Simulation summary

1. wurtzite LiCl (10-10), 3.4-Å-thick slab: HSE06 ionization potential 8.6 eV
2. YMnAl (100) [#129], 8.4-Å-thick slab: PBEsol net magnetic moment μ 0.8 μB/atom